Computed values

With DD-r²SCANH, we obtain for C6N6O3 in P63/m (at 2 GPa) a computed E_g^dir of 4.595 eV.